Compound & Symmetry & Method & Remark & Result \\
\hline
CdZn$_{5}$O$_{6}$ & P$\bar{4}$m2 & SevenNet-l3i5 (machine-learned potential) & - & formation enthalpy -1.35 eV per atom \\
Ba2CaHf3O9 & Amm2 & PBE & doubtful & lattice constant c 17.83 Å \\
CrZn$_{3}$As$_{2}$Cl$_{2}$ & Cmm2 & MACE-MPA-0 (machine-learned potential) & - & G$_{H}$ 19.26 GPa; E$_{Hill}$ 49.37 GPa; Poisson's ratio (Hill) 0.282; longitudinal sound velocity v$_{l}$ (polycrystalline) 3.725 km s⁻¹; transverse sound velocity v$_{t}$ of the polycrystalline aggregate 2.052 km s⁻¹; elastic-constant Debye temperature T$_{D}$ 245.7 K \\
YInN$_{2}$ & P4/nmm & r²SCAN & - & volume per atom 13.7 Å^3/atom \\